Computed values

Calculations on tetragonal Mn2OSe (space group P-4m2, no. 115) (under biaxial strain of -2% in the (001) plane) with GGA-PBEsol yield a volume of 15.5 Å³ per atom.
With GGA-PBE, we obtain for tetragonal CuS (space group P42/mmc, no. 131) (under uniaxial strain of +1% in the [110] direction) a density of states within about 0.2 eV of the Fermi level of 0.398 states/eV per atom, a mean Fermi velocity of 6.138 10⁵ m/s, an energy relative to the unstrained cell of 0.045 meV/atom and a uniaxial stress, positive in tension of 0.099 GPa.
Calculations on TiCrAlC (space group P-3m1) (+2% biaxial strain in the (0001) plane) with GGA-PBE yield a volume of 12.8 Å³ per atom.
With GGA-PBEsol, we obtain for a free-standing 2D crystal of ScSnSbTe4 a mean in-plane Young's modulus of the sheet of 74.23 N/m.